Computed values

At the r2SCAN ΔSCF on r2SCAN+rVV10 geometries level, a surface Hf atom (bonded to 7 O; 2.6 Å below the adsorbate-free surface's top heavy atom) beside intact adsorbed Hf(NMe2)4 on amorphous HfO2 with a surface OH density of 6.7 nm⁻² (adsorption density 0.84 nm⁻²) (remark: its lab check passed, but had no case like this; one small patch, and a learned potential made the glass; its calibration, in a metal, may not carry over; at best metastable, as a reacted form is lower; a bond of the surface opens; less sure for a transition metal in a compound) shows a core-level Hf 4f7/2 binding energy (from the vacuum level of the adsorbate-free surface, calibrated to one measured line) of 21.09 eV.